DFT results

| compound | space group | system | method | result | experiment |
|---|---|---|---|---|---|
| CaGa4O7 | C2/c | - | DFT-HSE06 | calculated band gap E_g 4.45 eV | - |
| Li2NiO2 | P-3m1 | (0001) slab | r2SCAN+U | ionisation energy 3.29 eV | - |
| AgCu2PS4 | Pmn21 | - | DFT-r2SCAN | phonon thermal conductivity κ_ph in the direction where it is highest, from the Boltzmann equation with r2SCAN at 300 K 1.32 W/(m K) | - |
| InPd5Se2 | I4/mmm | (001) slab | r2SCAN+rVV10 | work function 5.15 eV | - |
| SrPo | Fm-3m | temperature: 300, carriers: holes, doping: 19 | DFT-r2SCAN | longitudinal modulus used as AMSET input 58 GPa | - |
| Ti3Ta2C4 | C2/m | (201) surface | DFT-r2SCAN | work function 3.52 eV | - |
| chalcopyrite AgGaSe2 | - | - | DFT-r2SCAN | bulk modulus K 58 GPa | bulk modulus = 54.8 GPa (chalcopyrite) |
| GaHf3N2 | P6_3/mmc | - | DFT-r2SCAN | magnetic moment 0.00 μB per atom | - |